DFT results

## RuBe₂ [#189]
time-dependent LDA results
position of the main maximum of −Im(1/ε) in TD-DFT: 22.3 eV

## Sc₂Be₃P₄ [#186]
r2SCAN meta-GGA results
volume per atom: 15.6 A^3/atom